| crystal | symmetry | method | states at the Fermi level [per eV per atom] |
|---|---|---|---|
| La$_{2}$ScIr$_{4}$As$_{3}$ | P$\bar{4}$m2 | r²SCAN | 0.45 |
| Mn$_{3}$Ir | P4/mmm | r²SCAN | 0.37 |
| Y$_{2}$Ru$_{3}$Ir | P6$_{3}$/mmc | r²SCAN | 0.80 |
| LiMg2Rh | Fm-3m | r²SCAN | 0.33 |
| Ba$_{2}$Cu$_{3}$RhF$_{12}$ | R$\bar{3}$m | r2SCAN+U | 0.46 |
| SrGa$_{2}$Ge | Pnma | r²SCAN | 0.24 |
| Ti$_{3}$IrS$_{8}$ | R$\bar{3}$m | r2SCAN+rVV10 | 0.47 |
| YIr$_{2}$Al$_{2}$ | I4/mmm | r²SCAN | 0.47 |